Within r2SCAN+rVV10, Pt2Se8TiV in P2/m, monoclinic is found to have a cell volume per atom of 21.6 Å^3/atom.
Within r2SCAN meta-GGA, TiNb3CN3 in P3m1 is found to have a cell volume per atom of 10.7 Å^3/atom.